Computed values

Calculations on LuInOSe2 (space group P4/nmm) with r2SCAN yield a volume per atom of 21 Å3/atom. With PET-OMat-S (machine-learned potential), we obtain for MoNi7 (space group P-6m2, no. 187) (+1% biaxial strain in the (0001) plane) a volume per atom of 11 Å3/atom. Calculations on CdHg3Se8Zn4 (space group P3m1, no. 156) (-0.8% biaxial strain in the (10-10) plane) with Hartree-Fock yield a volume per atom of 28 Å3/atom. Calculations on CaTiPb2O6 (space group F-43m) with PBEsol yield a volume per atom of 13 Å3/atom.